Computed values

rev-vdW-DF2 gives the reaction CH2CH* → CH2* + CH* on Si-terminated C54-TiSi2(111) (remark: this method missed its lab check) a reaction barrier measured from the adsorbed reactant of 1.06 eV.
r2SCAN meta-GGA predicts that an interstitial Sn in OSG (SiCOH) (a quarter of bridging linkages CH2) (charge state 0, averaged over the lowest-energy site in each cell) (remark: not checked against measurements; the glass is a bond-switching model) has a solution energy relative to bulk Sn of 1.89 eV and an E_sol vs. isolated Sn atom of -1.24 eV.
r²SCAN ΔSCF on r²SCAN+rVV10 geometries predicts that a C atom (bonded to 2 H, O and C; one of 4 alike) of intact adsorbed Si(OEt)4 on Ru(0001)-(2×2) with 0.25 ML of O in hcp sites (coverage = 0.99/nm2) (remark: not checked against measurements; the hole is probably overscreened in this small cell) has a core-level C 1s binding-energy shift (relative to C bonded to 2 H, O and C in gaseous Si(OEt)4, after adding the adsorbate-free surface's work function) of -0.41 eV and a final-state (screening) part of the C 1s shift (relative to C bonded to 2 H, O and C in gaseous Si(OEt)4, after adding the adsorbate-free surface's work function) of -2.08 eV.
HSE06 on r²SCAN geometries predicts that an In atom (neighbours O at 2.07, 2.09, 2.13, 2.13 and 2.21 Å; nearest metal Ga at 3.03 Å; 2.12 Å from the defect) at an O vacancy (charge +1; the missing O was bonded to 2 In and 2 Zn; nearest metals In at 1.8 Å, In at 2.1 Å, Zn at 2.2 Å, Zn at 2.3 Å and Ga at 3.4 Å) in reduced-density amorphous InGaZnO4 (ρ = 5.24 g cm⁻³) (remark: not checked against measurements; a learned potential made the glass; this method's Ga and In couplings were 30 to 70% too small in two measured radicals; the isotropic part lacks core polarization; this form is never the stable one in HSE06) has an isotropic hyperfine constant A_iso of ¹¹⁵In of 184 MHz, a ¹¹⁵In HFCC (smallest-magnitude principal component) of 155 MHz, a middle eigenvalue of the In-115 hyperfine matrix (ordered by magnitude) of 159 MHz and a largest-magnitude eigenvalue of the In-115 hyperfine matrix of 239 MHz.
r²SCAN + T-matrix predicts that Co on Si's site in diamond cubic Si (Fd-3m) (charge +1) (remark: not checked against measurements) has a resonance frequency for phonon scattering of 3.2 THz.
HSE06 ΔSCF on r²SCAN+rVV10 geometries gives an N atom (in C6H18HfN3; bonded to 2 C and Hf; one of 2 alike) of the adsorbed product of the step Hf(NMe2)4 → Hf(NMe2)3* + NMe2* on bare hexagonal La2O3(0001) surface (coverage = 0.83/nm2) (remark: not checked against measurements; the product may have lower forms; a little less sure, as it converged slowly) a N 1s ΔBE (ref.: N bound to 2 C and 1 Hf in gaseous Hf[N(CH3)2]4) of -1.49 eV.
r²SCAN + T-matrix and Boltzmann transport gives W_i in GaAs (gallium arsenide) (zero net charge) (remark: this method missed its lab check) a critical defect density nc for a 10% loss of lattice thermal conductivity (LTC) at room temperature of 4e+18 per cm³ and a critical defect density nc for a 50% loss of lattice thermal conductivity (LTC) at room temperature of 6e+19 per cm³.
r²SCAN-D4/SMD//B3LYP-D4 predicts that the aqueous oxidation of the Si-Si bond of Si(SiH3)(CH3)(OH)-SiH3 (a cluster model of silicon with carbon) by peracetic acid (3 additional explicit waters, etchant concentration 1 mol L⁻¹, via a stepwise oxidation mechanism, not the lowest route located) (remark: this method missed its lab check) has a Gibbs free energy barrier at 25 °C (largest rise from the reactants or any preceding minimum) of 93.0 kJ mol⁻¹.
ωB97M-V//r²SCAN+rVV10 predicts that SiH4 adsorbed on β-Si3N4(0001) with 6.0 F and 6.0 NH per nm² (coverage 0.67 per nm², intact) (remark: not checked against measurements) has an Ead (negative values indicate attraction to the surface) of -0.29 eV.
LAK on r²SCAN geometries gives an O atom (bonded to 1 In, 1 Ga and 1 Zn; 2.57 Å from the defect) at interstitial H (charge -1; as H on metal; nearest metals Ga at 1.7 Å, Zn at 2.0 Å, Zn at 2.4 Å, Zn at 2.8 Å and Zn at 3.2 Å) in a-In–Ga–Zn–O with cation ratio In:Ga:Zn = 2:1:3 (remark: such values missed their lab check; a learned potential made the glass; usually not the lowest form at this charge) an oxygen-17 quadrupolar coupling C_Q of 3.54 MHz.
r2SCAN meta-GGA predicts that the asymmetric 38.2° tilt grain boundary about [111], (0 1 -1)/(-5 8 -3) in fcc Ir has a V_exc per unit area of 0.36 Å and a minimum Ir-Ir internuclear distance of 2.53 Å.
CCSD(T)//ωB97X-D3(BJ) predicts that electron-impact ion-pair formation from gas-phase H2CN giving HCN⁺ and H⁻ (parent molecule: methaniminyl radical) (remark: not checked against measurements) has a minimum energy thermochemically required for the reaction at 0 K of 13.89 eV.
r²SCAN+rVV10 gives the reaction C10H23OSi* + H* → C10H24OSi at a full inhibitor layer of (dimethylamino)dimethyl(octyl)silane (bound by SiMe2(nOct)(NMe2) + H* → SiC10H23* + C2H7N; 0.7 per nm²) on SiOCH model surface of methylated a-SiO2 (2.8 Si-CH3/nm², 1.4 OH/nm²) (1.45 nm² of surface per supercell) (remark: this method missed its lab check on layers' densities and losses; crowded by its periodic images; from a constrained structure, not a true saddle; one patch of a glass that a learned potential made; the products lie above the transition state; the saddle may be that of another motion; the slab may have a lower form) an activation energy (E_act) of 5.71 eV.
r²SCAN+rVV10 predicts that one He atom in OSG network (SiCOH) of composition Si30C10O55H30 with a third as many CH3 groups as silicon atoms (TS structure at one cell's bottleneck, ring: 9 Si and 9 O, center to nearest atom of undisturbed glass: 2.13 Å, shortest contact: He–H 2.21 Å) (remark: the glass is a bond-switching model; the top is approximate, as no saddle converged) has a q_Bader(He) of -0.02 e, a maximum displacement d_max of any glass atom of 0.15 Å and a distortion energy of the glass matrix of 0.01 eV.
r²SCAN+rVV10//rev-vdW-DF2 predicts that the reaction 2 Rh(CH2CHCH2)3(g) + 9 AlH3(N(CH3)3)(g) → Rh2Al9(s) + 9 N(CH3)3(g) + 9 C2H4(g) + 21/2 H2(g) (remark: this method missed its lab check, putting depositions too far uphill) has an electronic contribution to the reaction energy of -4.72 eV, a Gibbs free energy change at 200 °C for gaseous reactants and products each at 1 bar of -16.26 eV, a Gibbs free energy change at 300 °C for gaseous reactants and products each at 1 bar of -18.57 eV and a Gibbs free energy change at 400 °C for gaseous reactants and products each at 1 bar of -20.87 eV.
r²SCAN-D4/SMD//B3LYP-D4 with 12 explicit outer waters predicts that the reaction of [HfF3(OH)3]²⁻ with HF in water to give [HfF4(OH)2]²⁻ and H2O (remark: not checked against measurements, and ωB97M-V/SMD's mean absolute error on binding constants is 1.8 log units) has a log K at 25 °C of 8.7.
harmonic transition-state theory on r²SCAN+rVV10//rev-vdW-DF2 gives PtCl2(CO)2* + SiCl3* → PtCl(CO)2* + SiCl4* on the Si-terminated PtSi(011) surface (b < a < c) (remark: the same calculation in rev-vdW-DF2 missed its lab check on barriers; a bond is so stretched that an adsorbate may be little more than its pieces; further bonds break past the saddle) a log10 of the reverse rate coefficient in s⁻¹ per surface site at 300 °C, for unit coverages of the reacting species of 10.6.
ωB97X-D3(BJ) predicts that the homogeneous gas reaction in which AlH(CH3)2 and BCl3 swap ligands to yield AlH(CH3)Cl and BCl2CH3 has a length of the newly formed Al–Cl bond in the first product of 2.10 Å, a MBO of the newly formed Al–Cl bond in product 1 of 1.16, a Hirshfeld charge q(Al) in the first product of 0.55 e, a d(B–C) of the new bond in the second product of 1.56 Å, a Mayer bond index for the B-C bond formed in the second product of 1.21 and a B Hirshfeld charge (product 2) of 0.18 e.
binary-encounter-Bethe (BEB) theory on Hartree-Fock orbitals with an ωB97M-V threshold predicts that gaseous CH3Cl (name: chloromethane) (remark: not checked against measurements) has an electron energy at the peak of the ionisation cross section of 71 eV.
r²SCAN+rVV10 gives the reaction Hf(NMe2)4 → C8H23HfN4* + H* (by C-H scission; Hf(NMe2)4 = tetrakis(dimethylamido)hafnium) at a full inhibitor layer of thiophene (bound by thiophene → C4H4S*; 2.7 per nm²) on bare W(110) (1.48 nm² cell) a d(C–H) of the reacting pair at the TS of 1.66 Å, a d(H–W) of the reacting pair at the TS of 2.71 Å and a d(C–W) of the reacting pair at the TS of 3.43 Å.
ωB97M-V//ωB97X-D3(BJ) gives the gas-phase dissociation TeO2(OH) → TeO2 + OH (remark: not checked against measurements) a BDE at 0 K of 1.67 eV.
DD-RSH-CAM gives Ge_Se in wurtzite cadmium selenide a nearest-neighbour Ge–Cd distance, charge state -1 of 2.56 Å and a Ge off-site displacement, q = -1 of 0.10 Å.
r2SCAN meta-GGA predicts that K on Hf's site in HfO2 (Pca21) (remark: this charge state isn't settled) has a Bader charge of the K atom in charge state +3 of 0.83 e, a Bader charge of the K atom in charge state -1 of 0.82 e and a Bader charge of the K atom in charge state -3 of 0.79 e.
r²SCAN on HSE06 geometries gives Zr on Al's site in alpha-Al2O3 (R-3c) (charge 0, spin 1/2, about C1 symmetry, nucleus: O with 3 Al at 1.82 to 1.94 Å and 1 Zr at 2.09 Å, 2.09 Å from the atom with the most spin) a ¹⁷O quadrupolar coupling constant CQ of -2.67 MHz and an atomic spin population (Voronoi partitioning) of 0.063 electrons.
r²SCAN+rVV10 predicts that In- and Nb-codoped o-ZrO2 (Pca2₁), In at 6.25% and Nb at 6.25% of the cation sublattice (σ = 0, one Zr28In2Nb2O64 SQS supercell, coherent polarization reversal with polar/spacer layer exchange) has an average anion displacement relative to the cations of 0.573 Å and an effective anion charge averaged over the switching path of -1.98 e.
detailed balance with unit sticking on rev-vdW-DF2 predicts that CH3CHO* on Al/Rh-terminated RhAl(110) (remark: this method missed its lab check on binding energies) has a desorption rate constant at 200 °C, log10(k/s⁻¹) of 7.6, a desorption rate constant at 300 °C, log10(k/s⁻¹) of 9.3 and a desorption rate constant at 400 °C, log10(k/s⁻¹) of 10.6.
PBE0-D3(BJ)/SMD//B3LYP-D4 with 12 explicit outer waters gives the aqueous half-reaction [TiO(H2O)5]²⁺ + e⁻ ⇌ [Ti(OH)2(H2O)4]⁺ (remark: the method's mean absolute error on like measurements is 0.19 V) a standard potential E° vs. SHE of -0.02 V.
r²SCAN+rVV10 on rescaled r²SCAN geometries gives the bound B–vacancy pair, with the vacancy on the Os site, in cubic OsAl (Pm-3m, No. 221) (B coordination: 7 Os + 1 Al, one Al shifted from Al site to Os site, includes vacancy creation, B source: B2H6 (H2 evolved), reference for removed Os: pure element) (remark: not checked against measurements) a solution energy without ZPE correction of 1.94 eV and a dissolution energy with r2SCAN zero-point correction of 1.55 eV.
PBE0-D3(BJ)//ωB97X-D3(BJ) gives the dissociation of GaCl(NH3) into Ga(NH3) and Cl in the gas phase (remark: not checked against measurements) a BDE at 0 K of 4.74 eV.
r2SCAN meta-GGA gives a Ga atom (neighbours O at 1.86, 1.86 and 1.94 Å; nearest metal Ga at 3.07 Å; 1.73 Å from the defect) with the most spin in its sphere at an O vacancy (charge +1; the missing O was bonded to 2 Ga and 1 Zn; nearest metals Ga at 1.7 Å, Ga at 2.9 Å, Zn at 3.0 Å, Ga at 3.0 Å and Ga at 3.7 Å) in amorphous Ga-Zn-O with Ga:Zn = 1:1 (remark: a learned potential made the glass; this form is never the stable one in HSE06) a s-like net spin within the atom's PAW radius of 0.179 electrons, a p spin population ρp inside the atom's PAW sphere of 0.136 electrons and a d-orbital spin population in the atom's PAW sphere of -0.002 electrons.
rev-vdW-DF2//r²SCAN+rVV10 gives the reaction H* + H* → H2(g) (recombinative desorption) at an adatom and the nearest rest atom (N-H and Al-H) on H-covered AlN(0001)-2×2 with N adatoms (simulation box cross-sectional area: 1.00 nm2) (remark: r2SCAN+rVV10 missed its lab check on barriers) a barrier height ΔE‡ of 2.80 eV and a reverse energy barrier from the product state before desorption of 0.17 eV.
rev-vdW-DF2 gives Ti(0001) with adsorbed XeF2 and no other surface species or termination layer (coverage 0.84 per nm², reacted: split into Xe (unbound) and 2 × F (on Ti), 2 Xe-F bonds opened) (remark: the program warned about an electronic state) a minimum F-Ti distance between adsorbate F and surface Ti of 2.08 Å.